[r²SCAN on HSE06 geometries] hexagonal La2O3 [P-3m1], Al on La's site next to interstitial H, charge 0, spin 1/2, about C1 symmetry, nucleus: O with 4 La at 2.33 to 2.39 Å, 2.39 Å from the atom with the most spin (remark: this charge is never the stable one; the cell is far too small for this state; in a test radical the isotropic part was over 25% off the all-electron value): ¹⁷O Fermi contact term = -4.17 MHz, electron–nuclear dipolar coupling constant T for ¹⁷O (A∥ = A_iso + 2T) = -4.00 MHz
[PBEsol on HSE06 geometries] quartz (SiO₂) [P3₂21], C substitutional on O adjacent to a Zr substitutional on Si, charge +1, spin 1/2, about C1 symmetry, nucleus: O with 1 C at 1.35 Å and 1 Si at 1.65 Å, 1.35 Å from the atom with the most spin (remark: a lower, rearranged state exists): ¹⁷O Fermi contact term = -6.49 MHz, electron–nuclear dipolar coupling constant T for ¹⁷O (A∥ = A_iso + 2T) = -23.9 MHz, nuclear quadrupole coupling constant of ¹⁷O = -8.86 MHz, integrated spin magnetization in the atom's Voronoi volume = 0.139 electrons
[r²SCAN on HSE06 geometries] θ-Al2O3 [C2/m], Mg on Al's site, charge 0, spin 1/2, on the Al site with 6 O at a mean 1.93 Å, about C1 symmetry, nucleus: O with 2 Al at 1.83 to 1.96 Å and 1 Mg at 2.12 Å, with the most spin (remark: HSE06, which gave the structure, may spread the hole too far; in a test radical the isotropic part was over 25% off the all-electron value): ¹⁷O Fermi contact term = -70.9 MHz, electron–nuclear dipolar coupling constant T for ¹⁷O (A∥ = A_iso + 2T) = -88.8 MHz
[PBEsol on HSE06 geometries] monoclinic HfO2 [P21/c], Rh on Hf's site, charge -2, spin 1/2, about C1 symmetry, nucleus: O with 2 Hf at 1.98 Å and 1 Rh at 2.20 Å, 2.2 Å from the atom with the most spin: ¹⁷O Fermi contact term = -56.0 MHz, electron–nuclear dipolar coupling constant T for ¹⁷O (A∥ = A_iso + 2T) = -17.4 MHz, nuclear quadrupole coupling constant of ¹⁷O = -1.90 MHz, integrated spin magnetization in the atom's Voronoi volume = 0.110 electrons
[HSE] m-ZrO₂, N substitutional on O adjacent to a Sc substitutional on Zr, charge -1, spin 1/2, on the O site with 4 Zr at a mean 2.21 Å, about C1 symmetry, nucleus: O with 2 Zr at 2.05 to 2.13 Å and 1 Sc at 2.07 Å, 2.64 Å from the atom with the most spin (remark: this charge is never the stable one): ¹⁷O Fermi contact term = -14.1 MHz, electron–nuclear dipolar coupling constant T for ¹⁷O (A∥ = A_iso + 2T) = -7.11 MHz, nuclear quadrupole coupling constant of ¹⁷O = 0.93 MHz, asymmetry parameter η = 0.74, integrated spin magnetization in the atom's Voronoi volume = 0.041 electrons, integrated s spin density inside the atomic PAW sphere = 0.002 electrons
[r²SCAN on HSE06 geometries] beta-Ga₂O₃, Mg substitutional on Ga adjacent to the Ga self-interstitial, charge +1, spin 1/2, on the Ga site with 6 O at a mean 2.00 Å, about C1 symmetry, nucleus: O with 2 Ga at 1.82 Å and 1 Mg at 2.05 Å, 2.92 Å from the atom with the most spin (remark: this charge is never the stable one; in a test radical the isotropic part was over 25% off the all-electron value): ¹⁷O Fermi contact term = -79.5 MHz, electron–nuclear dipolar coupling constant T for ¹⁷O (A∥ = A_iso + 2T) = -14.3 MHz
[PBEsol on HSE06 geometries] zircon-type HfSiO₄, Y substitutional on Hf, charge 0, spin 1/2, about C1 symmetry, nucleus: O with 1 Si at 1.66 Å and 2 Hf at 2.20 to 2.28 Å, 2.31 Å from the atom with the most spin (remark: the defect's images may have set the spin's place): ¹⁷O Fermi contact term = -29.4 MHz, electron–nuclear dipolar coupling constant T for ¹⁷O (A∥ = A_iso + 2T) = -44.8 MHz, nuclear quadrupole coupling constant of ¹⁷O = 3.25 MHz, integrated spin magnetization in the atom's Voronoi volume = 0.283 electrons
[PBEsol on HSE06 geometries] zincite (ZnO), Pd substitutional on Zn, charge -1, spin 1/2, about Cs symmetry, nucleus: O with 4 Zn at 1.98 to 1.99 Å, 3.09 Å from the atom with the most spin: ¹⁷O Fermi contact term = -29.9 MHz, electron–nuclear dipolar coupling constant T for ¹⁷O (A∥ = A_iso + 2T) = -3.77 MHz, nuclear quadrupole coupling constant of ¹⁷O = 0.57 MHz, integrated spin magnetization in the atom's Voronoi volume = 0.029 electrons
[PBEsol on HSE06 geometries] cubic Y₂O₃ [Ia3̄], Ge substitutional on Y adjacent to a Si substitutional on Y, charge +1, spin 1/2, on the Y site with 6 O at a mean 2.28 Å and the Y site with 6 O at a mean 2.28 Å, about C1 symmetry, nucleus: O with 1 Ge at 1.82 Å and 2 Y at 2.24 to 2.30 Å, 1.82 Å from the atom with the most spin (remark: this charge is never the stable one): ¹⁷O Fermi contact term = -42.0 MHz, electron–nuclear dipolar coupling constant T for ¹⁷O (A∥ = A_iso + 2T) = -14.4 MHz, nuclear quadrupole coupling constant of ¹⁷O = -5.17 MHz, integrated spin magnetization in the atom's Voronoi volume = 0.094 electrons
[HSE] zircon-type ZrSiO₄, H interstitial adjacent to a H interstitial, charge +1, spin 1/2, about C1 symmetry, nucleus: O with 1 Si at 1.61 Å and 2 Zr at 2.17 to 2.20 Å, 2.17 Å from the atom with the most spin (remark: this charge is never the stable one): ¹⁷O Fermi contact term = 5.12 MHz, electron–nuclear dipolar coupling constant T for ¹⁷O (A∥ = A_iso + 2T) = -2.66 MHz, integrated spin magnetization in the atom's Voronoi volume = 0.049 electrons, integrated s spin density inside the atomic PAW sphere = -0.001 electrons, site-projected net spin of p character (PAW sphere) = 0.005 electrons
[r²SCAN on HSE06 geometries] rock salt MgO, Sc substitutional on Mg, charge 0, spin 1/2, about D4h symmetry, nucleus: O with 6 Mg at 2.10 to 2.11 Å, 3.64 Å from the atom with the most spin, mean of 8 alike (remark: a mean over unlike nuclei or directions; another electronic state than HSE06's; not a gapped ground state in this method; in a test radical the isotropic part was over 25% off the all-electron value): ¹⁷O Fermi contact term = -7.84 MHz, electron–nuclear dipolar coupling constant T for ¹⁷O (A∥ = A_iso + 2T) = -0.19 MHz
[r²SCAN on HSE06 geometries] HfZrO₄ [Pc], Al substitutional on Hf adjacent to a Si substitutional on Hf, polar orthorhombic phase, Hf and Zr in alternate (001) planes, charge 0, spin 1/2, about C1 symmetry, nucleus: O with 1 Al at 1.83 Å and 1 Zr at 2.15 Å, with the most spin (remark: a lower, rearranged state exists; in a test radical the isotropic part was over 25% off the all-electron value): ¹⁷O Fermi contact term = -86.4 MHz, electron–nuclear dipolar coupling constant T for ¹⁷O (A∥ = A_iso + 2T) = -104 MHz